Calculated properties

Compound & Symmetry & Theory & Remark & Magnetization M [μ_B/atom] \\
\hline
Ca₂F₆Pb & No. 139 & r2SCAN+rVV10 & - & 0.00 \\
AlBa₂InO₅ & No. 194 & HSE06 & - & 0.00 \\
LuO₇SbSc₂ & No. 63 & r²SCAN & - & 0.00 \\
B₈C₈Nd₇S₂SeTe₂ & No. 1 & r2SCAN+rVV10 & 4f moments left out & 0.00 \\
Ti3GaN & Pm-3m & r²SCAN & - & 0.00 \\
Ca₂₃KO₃₂TaZr₃ & No. 38 & r2SCAN0 & - & 0.00 \\
CaCu₃O₄ & No. 223 & r2SCAN+U+rVV10 & - & 0.00 \\
Y2Ti(AsF6)4F6 & P-1 & r²SCAN & - & 0.00 \\
Ca₅Cd₂O₇ & No. 166 & r2SCAN+rVV10 & - & 0.00 \\
Hf₂In₂N & No. 164 & r2SCAN+rVV10 & - & 0.00 \\
B₂Ga₂MoW & No. 59 & revTPSS & - & 0.00 \\
I₂Mo₃Te₆Zr & No. 194 & r2SCAN+rVV10 & - & 0.00 \\
Be₃CdS₄ & No. 121 & r2SCAN+rVV10 & - & 0.00 \\
L-antimony(III) oxyfluoride & No. 62 & rev-vdW-DF2 & - & 0.00 \\
HfO₄SSc₂ & No. 166 & r²SCAN & - & 0.00 \\
Ca2CdS3 & P-3m1 & r2SCAN+rVV10 & - & 0.00 \\